Calculated properties

## AsTeSe4 (space group C2/m)
r²SCAN+rVV10 results
occupation n_4p per Se atom: 4.3
occupied Se 4p band centre relative to E_F: -2.66 eV

## C14H8Br2S2 (space group C2/c, No. 15)
r²SCAN+rVV10 results
occupation n_2p per C atom: 3.0
occupation n_1s per H atom: 0.7
centre of gravity of the occupied H 1s states with respect to the top of the valence band: -6.29 eV
occupation n_3p per S atom: 4.0
centre of gravity of the occupied S 3p states with respect to the top of the valence band: -3.21 eV
occupation n_4p per Br atom: 5.1

## In9 Mg2 Sr1 (space group P4/mmm, No. 123)
r²SCAN results
occupation n_5s per In atom: 1.3
occupied In 5s band centre relative to E_F: -4.97 eV
occupation n_5p per In atom: 2.1
occupied In 5p band centre relative to E_F: -3.11 eV

## Ba1 Ir1 Sn1 (space group P21/c, No. 14)
r²SCAN results
occupation n_5p per Ba atom: 6.0
occupied Ba 5p band centre relative to E_F: -13.58 eV
occupation n_5d per Ir atom: 8.4
occupied Ir 5d band centre relative to E_F: -2.04 eV
occupation n_5s per Sn atom: 1.6
occupied Sn 5s band centre relative to E_F: -7.48 eV

## Sr2MnUS5 (space group Cmc21)
r²SCAN results
occupation n_3d per Mn atom: 5.3
centre of gravity of the occupied Mn 3d states with respect to the top of the valence band: -2.98 eV
occupation n_6d per U atom: 2.4
occupation n_5f per U atom: 2.9
centre of gravity of the occupied U 5f states with respect to the top of the valence band: -0.84 eV
occupation n_3p per S atom: 4.9

## In2 O1 Y4 (space group I4/mmm, No. 139)
r²SCAN results
occupation n_2p per O atom: 4.9
occupied O 2p band centre relative to E_F: -6.13 eV

## C7H2BrCl2N (space group P21/c)
r²SCAN+rVV10 results
occupation n_2p per C atom: 2.6
centre of gravity of the occupied C 2p states with respect to the top of the valence band: -4.87 eV
occupation n_1s per H atom: 0.7
centre of gravity of the occupied H 1s states with respect to the top of the valence band: -5.69 eV
occupation n_2p per N atom: 3.5
centre of gravity of the occupied N 2p states with respect to the top of the valence band: -2.85 eV

## Al3 Ru1 Sc2 (space group R-3m, No. 166)
r²SCAN results
occupation n_3d per Sc atom: 1.8
occupied Sc 3d band centre relative to E_F: -1.69 eV
occupation n_4d per Ru atom: 7.6
occupied Ru 4d band centre relative to E_F: -2.23 eV
occupation n_3p per Al atom: 2.4
occupied Al 3p band centre relative to E_F: -3.17 eV

## Ge2 In1 Y2 (space group Cmmm, No. 65)
r²SCAN results
occupation n_4d per Y atom: 2.1
occupied Y 4d band centre relative to E_F: -2.47 eV
occupation n_5s per In atom: 1.2
occupied In 5s band centre relative to E_F: -5.47 eV
occupation n_5p per In atom: 2.1
occupied In 5p band centre relative to E_F: -2.63 eV

## Al5 Ni4 V1 (space group P4/mmm, No. 123)
r²SCAN results
occupation n_3d per V atom: 4.0
occupied V 3d band centre relative to E_F: -1.71 eV
occupation n_3d per Ni atom: 9.0
occupied Ni 3d band centre relative to E_F: -2.44 eV
occupation n_3p per Al atom: 2.4
occupied Al 3p band centre relative to E_F: -4.39 eV

## IrP3O9 (space group P-1)
r²SCAN results
occupation n_5d per Ir atom: 7.1
centre of gravity of the occupied Ir 5d states with respect to the top of the valence band: -2.00 eV
occupation n_3p per P atom: 1.0
centre of gravity of the occupied P 3p states with respect to the top of the valence band: -7.70 eV
occupation n_2p per O atom: 4.8
centre of gravity of the occupied O 2p states with respect to the top of the valence band: -5.39 eV

## Ge1 O4 Po1 (space group I41/amd, No. 141)
r²SCAN results
occupation n_4s per Ge atom: 0.5
centre of gravity of the occupied Ge 4s states with respect to the top of the valence band: -7.19 eV
occupation n_4p per Ge atom: 0.9
centre of gravity of the occupied Ge 4p states with respect to the top of the valence band: -4.16 eV
occupation n_6p per Po atom: 1.5
centre of gravity of the occupied Po 6p states with respect to the top of the valence band: -4.87 eV